## TiMoS₂Se₂ (P3m1, no. 156), on the lattice of WMoS2Se2
PBEsol results
density of states within about 0.2 eV of the Fermi level: 0.271 states/eV per atom

## Zn₃Bi₂ (Pn3̄m, no. 224)
PBEsol results
density of states within about 0.2 eV of the Fermi level: 0.289 states/eV per atom